## SrCu2Sn2 (space group C2/m, No. 12), -1% uniaxial deformation along [001]
r2SCAN+D3(BJ) results
average DOS within approximately ±0.2 eV of the Fermi level: 0.390 states/eV per atom
ΔE vs. the undeformed cell: 0.589 meV atom⁻¹
longitudinal stress in uniaxial tension (+) or compression (−): -0.861 GPa

## HfZr3Ag8 (space group Immm, No. 71), lattice parameters set to HfZr3Pd8 values
DFT-PBEsol results
min. optical phonon freq. at Γ (imag. as negative): -39.41 cm-1